Computed values

r2SCAN+rVV10 with HSE06 band edges gives Mo on In's site in zinc-blende InAs (F-43m) (in the growth that favours it most) (remark: further charges may be stable) a defect formation energy E^f for a mid-gap Fermi level of 1.85 eV.

DFT-r2SCAN predicts that a (100)-oriented ZrCoBi surface (F-43m) (terminated by a half-occupied layer of Co over ZrBi) has a calculated band gap energy at the crystal face of 0.10 eV.

DFT-HSE06 predicts that a (011)-oriented C24H32CuN4O6 surface (P-1) (terminated by H (out of 3 H) over 2 H (out of 3 H) and 2 H, from the bulk band edges) has a CBM depth below vacuum of 2.09 eV.

DFT-r2SCAN gives a random alloy of Nb0.5Ta0.5As (I41md) a V/N of 17.5 A^3/atom.

r2SCAN with HSE06 band edges predicts that a zinc-site vacancy (VZn) in Mg2ZnS3 (Cc) (in the growth that favours it most) (remark: further charges may be stable) has a defect formation energy E^f for a mid-gap Fermi level of 1.92 eV.

r2SCAN with HSE06 band edges predicts that antisite sulfur on the gallium sublattice (SGa) in Ag2GaBS4 (I-4) has a ZPL position for electron capture by a center of charge 0 of 1.80 eV, a reorganization energy for electron capture by the q = 0 defect of 0.23 eV, an average phonon energy for electron capture in charge state 0 of 36 meV, a classical electron capture barrier for charge state 0 of 2.65 eV, a luminescence peak if a centre of charge 0 captures an electron radiatively of 1.57 eV and a PL FWHM (300 K, electron capture, initial charge 0) of 0.28 eV.

DFT-HSE06 gives Fe on Zn's site in 15R-ZnS (R3m) (site 3a at 0 0 0.27) an E(+1/0) - E_VBM of 0.60 eV, an E_CBM - E(+1/0) of 2.82 eV, an E(0/-1) - E_VBM of 3.25 eV and an E_CBM - E(0/-1) of 0.18 eV. In the lab, ZnS (phase not stated) shows a defect level above the valence band of 1.75 eV (for Fe, single donor (0/+)) and a defect level above the valence band of 2.01 eV (for Fe, donor (0/+), substitutional on cation site).

DFT-r2SCAN gives the (10-10) surface of hexagonal Y2O2S (P-3m1) (ending in half a plane of S over YO) a γ_surf of 1.30 J/m2.